{"formula": "Ga2AlAs3", "sg": "I-4m2", "case": "at 1 GPa", "xc": "BEEF-vdW", "computed band gap [eV]": 0.69}
{"formula": "tialite (TiAl2O5)", "case": "ε_[001] = -2%, uniaxial", "xc": "HISS", "computed band gap [eV]": 5.51}
{"formula": "Cu4PdCa", "sg": "F-43m, cubic", "case": "lattice parameters set to CaPdAg4 values", "xc": "OFR2", "computed band gap [eV]": 0.00}
{"formula": "YIn2Sc3N6", "sg": "P2/m, monoclinic", "xc": "DD-PBE0", "computed band gap [eV]": 1.43}